Sr2BiF2 (I4/mmm), neutral Sr vacancy, 25-atom cell / DFT (r2SCAN) / average outward relaxation of the first-neighbor shell around the defect: 0.145 Å / maximum host-atom displacement: 0.323 Å
Pt2TaSSe5 (Cm, No. 8), neutral vacant Ta site (Va_{Ta}), 36-atom simulation cell / r2SCAN+D3(BJ) / average outward relaxation of the first-neighbor shell around the defect: -0.001 Å / maximum host-atom displacement: 0.338 Å